DFT results

HSE run on Ba3EuTi4O10 (I4/mmm) finished: magnetic moment = 0.40 μB/atom
GGA-PBEsol run on BaEu₃Ti₄O₁₀ (I4/mmm) finished: magnetic moment = 1.13 μB/atom
HSE run on Fe₃PtNi₃(100) slab (I4mm), 6.4-Å-thick slab finished: magnetic moment = 1.81 μB/atom
GGA-PBEsol run on Sc₅TiIn₆ (Immm) finished: magnetic moment = 0.25 μB/atom
PBEsol+SOC run on CoNiInSb (Pmma) finished: magnetic moment = 0.19 μB/atom
HSE run on Fe₃CoPt₄(110) slab (P4/mmm), 3.8-Å-thick slab (remark: doubtful: the cells may be in different spin or electronic states, so their differences needn't come from the stated change) finished: magnetic moment = 1.78 μB/atom
HSE run on Cs₂MgCrH₆ (P3̄m1) finished: magnetic moment = 0.20 μB/atom
r²SCAN+rVV10 run on La2FeAlO6 (I4/m) (remark: not the ground state) finished: magnetic moment = 0.50 μB/atom
SOGGA run on Mn₂Ti₃O₈ (C2/m) (remark: not the ground state) finished: magnetic moment = 0.77 μB/atom
vdW-DF run on CrSCl (Pmmn), sheet, 2 layers finished: magnetic moment = 1.00 μB/atom
HISS run on Hf2VSnS8 (P2/m) finished: magnetic moment = 0.08 μB/atom
MGGAC run on MnCo₂Ni₅ (Fmm2) finished: magnetic moment = 1.38 μB/atom